DFT results

the fluorine-on-oxygen substitutional defect in InGaZnO4 (amorphous) (O site with Ga, Zn and In neighbors at 1.81, 2.00 and 2.10 Å in the pristine host, Fermi level at the CBM, relative to ½F2 and ½O2) was studied in HSE06 (relaxed in HSE06) (remark: a learned potential made the glass; not checked against measurements; one site in one model), where its formation energy (charge +1) equals -0.78 eV. Within rev-vdW-DF2, CH3CHCHCH2 adsorbed on Ru(10-15) (remark: this method missed its lab check) is found to have a formation energy (against CH4(g) and H2(g)) of 1.55 eV. Within r²SCAN+rVV10//rev-vdW-DF2, NCCN on Mo(321) (remark: the same calculation in rev-vdW-DF2 missed its lab check) is found to have a formation energy (against NH3(g), CH4(g) and H2(g)) of 2.46 eV.